Simulation summary

DFT-HSE06 gives the (Mg_{Ga} + Mg_{Ga}) complex in β-gallium sesquioxide (charge +1, spin 3/2, on the Ga site with 6 O at a mean 2.00 Å and the Ga site with 6 O at a mean 2.00 Å, about C1 symmetry, nucleus: O with 2 Ga at 1.91 to 2.12 Å and 1 Mg at 2.15 Å, with the most spin) a principal component of A(¹⁷O) with the smallest absolute value of 25.8 MHz, a ¹⁷O A-tensor eigenvalue of intermediate magnitude of 26.5 MHz, a ¹⁷O principal hyperfine coupling constant (largest in magnitude) of -104 MHz and a core-polarization contribution to the ¹⁷O isotropic hyperfine coupling constant of 36.9 MHz.